Simulation summary

A calcium-on-titanium antisite in orthorhombic CaTiO3 (Pnma, orthorhombic) (in the growth that favours it most) was studied in r²SCAN with HSE06 band edges (remark: further charges may be stable; By its imaginary polar vibration the perfect crystal would distort at 0 K, and these numbers are for the undistorted form), where its formation energy ΔE_f with the Fermi level at the center of the bandgap equals 1.94 eV.